Calculated properties

At the r²SCAN+rVV10 level, ZrTaNb2N4 (P-6m2) (remark: doubtful: it includes the strain energy of another functional's geometry) shows an E_form of -1.54 eV per atom.

At the PET-MAD-S 1.6 (machine-learned potential) level, Al7PAs6 (R3) shows an E_form of -0.63 eV per atom.

At the r2SCAN level, K4Pd3AuPb4 (C222) (remark: doubtful: it includes the strain energy of another functional's geometry) shows an E_form of -0.29 eV per atom.

At the PBEsol level, GaAlO3 (R3, rhombohedral) shows an E_form of -2.48 eV per atom.

According to PBE, Sr2ZrRuO6 (I4/m, tetragonal) has an E_form of -2.57 eV per atom.

According to LDA, TaNb2CN2 (P3m1) (remark: doubtful: it includes the strain energy of another functional's geometry) has an E_form of -1.15 eV per atom.

At the AM05 level, Y2In3N5 (R-3m, rhombohedral) shows an E_form of -0.75 eV per atom.

According to PBE+D3, LiBiO3 (R-3, rhombohedral) has an E_form of -1.20 eV per atom.

At the r2SCAN level, Ta6PtPd (P4/mmm, tetragonal) (remark: doubtful: it includes the strain energy of another functional's geometry) shows an E_form of -0.20 eV per atom.

According to PET-OMAD-S (machine-learned potential), TiRuAgAl (F-43m, cubic) has an E_form of -0.35 eV per atom.

According to rev-vdW-DF2, SnPtS4 (P-3m1, trigonal) has an E_form of -0.49 eV per atom.

At the MACE-MPA-0 (machine-learned potential) level, La2GaAlO6 (P4/mcc, tetragonal) shows an E_form of -3.14 eV per atom.

According to PBEsol, Na2H2NI (Pm, monoclinic) has an E_form of -0.51 eV per atom.

According to PET-MAD-S 1.6 (machine-learned potential), Al2NP (P4/mmm, tetragonal) has an E_form of -0.28 eV per atom.

At the PBEsol level, Sn2Mo3Ge5 (I-4m2, tetragonal) shows an E_form of 0.54 eV per atom.

According to PBE, Hf2GeO3 (P-6m2, hexagonal) (remark: doubtful: it includes the strain energy of another functional's geometry) has an E_form of -1.89 eV per atom.

According to SevenNet-l3i5+D3(BJ) (machine-learned potential), MgLaScO4 (I4mm, tetragonal) has an E_form of -3.06 eV per atom.

According to LDA, Y2InAlN4 (P2/m, monoclinic) has an E_form of -1.35 eV per atom.

According to PBEsol, Ga3AlNAs3 (Pm, monoclinic) has an E_form of -0.30 eV per atom.

According to PBE+U, double perovskite Nd2NiRuO6 has an E_form of -2.61 eV per atom.

According to PBE+D3, In3GaAl3P7 (R3m, rhombohedral) (remark: doubtful: it includes the strain energy of another functional's geometry) has an E_form of -0.44 eV per atom.

According to PET-MAD-S 1.6 (machine-learned potential), GaSb3Se2Te4 (Cm, monoclinic) has an E_form of -0.23 eV per atom.

At the PBE level, Hf3TiAl2C2 (P-6m2) (remark: doubtful: it includes the strain energy of another functional's geometry) shows an E_form of -0.70 eV per atom.

At the vdW-DF-C09 level, Sc2Se3 (R-3m, rhombohedral) shows an E_form of -1.79 eV per atom.

At the revPBE level, Co3Fe (Pm-3m) shows an E_form of 0.01 eV per atom.

At the PBE level, CuGa (Pm-3m, cubic) (remark: doubtful: it includes the strain energy of another functional's geometry) shows an E_form of 0.06 eV per atom.

At the PBEsol level, KZnSb (P63mc, hexagonal) shows an E_form of -0.27 eV per atom.

According to PBEsol, GaB2N2Sb (P3m1, trigonal) has an E_form of 0.26 eV per atom.

At the PBE level, Zn2Mn2N (Cmmm, orthorhombic) shows an E_form of 0.29 eV per atom.

At the PET-OMat-S (machine-learned potential) level, Fe3Co4Ni2Ge3 (P-3m1) shows an E_form of -0.14 eV per atom.

At the LDA level, TaNb2N3 (Cmcm, orthorhombic) (Cmcm order with 33% unlike pairs) (remark: doubtful: it includes the strain energy of another functional's geometry) shows an E_form of -1.53 eV per atom.

At the PBEsol level, Sn3GeO8 (R-3, rhombohedral) (remark: doubtful: it includes the strain energy of another functional's geometry) shows an E_form of -1.59 eV per atom.